DFT results

coherent epitaxial film of In₀.₅Ga₀.₅As on the (001) surface of InP, Ga atom (bonded to 4 As at 2.48 Å; 2.2 Å into the In0.5Ga0.5As from the interface) in a stack
functional: HSE06 ΔSCF
remark: atoms' shifts narrowly missed their lab check; one small model of the interface; the alloy is an ordered stand-in
core-level Ga 2p binding-energy shift (relative to the mean line inside the In0.5Ga0.5As): 0.01 eV

amorphous In-Ga-Zn oxide (In:Ga:Zn = 2:2:1), metal atom (of those within 4 Å) whose 1s level changes most at interstitial H (charge +1)
functional: LAK ΔSCF on r2SCAN geometries
remark: not checked against measurements; a learned potential made the glass; without the cell's charged background, about 0.2 eV higher per unit of positive charge; some sites include a lasting rearrangement of the glass
core-level Ga 2p binding-energy shift (relative to its element's mean in the defect-free film, mean over 11 sites where that is Ga): 0.40 eV
core-level Ga 2p binding-energy shift (relative to its element's mean in the defect-free film, lowest of 11 sites where that is Ga): -0.10 eV
core-level Ga 2p binding-energy shift (relative to its element's mean in the defect-free film, highest of 11 sites where that is Ga): 0.97 eV
core-level Ga 2p binding-energy shift (relative to its element's mean in the defect-free film, mean over the 8 sites where it's bonded to 4 O): 0.38 eV
core-level Ga 2p binding-energy shift (relative to its element's mean in the defect-free film, mean over the 3 sites where it's bonded to 5 O): 0.46 eV
core-level In 3d binding-energy shift (relative to its element's mean in the defect-free film, mean over 11 sites where that is In): 0.24 eV